First-principles data

Q: What does HSE06 hybrid DFT give for Al4B4NiOs in P4/m, tetragonal (remark: doubtful: it includes the strain energy of another functional's geometry)?
A: The mixing energy relative to NiAl2B2 and OsAl2B2 in the P4/mbm structure is -1.715 meV atom⁻¹.